formula, symmetry, system, theory, density of states N(E) averaged over approximately EF ± 0.2 eV [states/eV per atom]
Ta5NbC6, C2/m, "(100) surface, 4.7 Å film", r2SCAN meta-GGA, 0.606
Ag3Sn, Pmmn, "(100) surface, 4.8 Å film", GGA-PBE, 0.464